First-principles data

the Pt4Si (001) surface in P4/nmm was studied in r2SCAN+rVV10, where its surface energy equals 2.2 J/m2. Within DFT (r2SCAN), La2Rh4Ga3 in Cmce is found to have a phonon-limited resistivity at 300 K along the best direction of 56.22 μΩ cm.